First-principles data

compound; symmetry; method; result
Rb3Sc(BO3)2; P-3m1; r2SCAN meta-GGA; "E above hull 12 meV atom⁻¹; atomisation energy per atom 5.58 eV/atom; mass per unit volume 3.89 g/cm³"
Ti5O2; C2/c; r2SCAN meta-GGA; mean interband ε″ (800–2500 nm) 35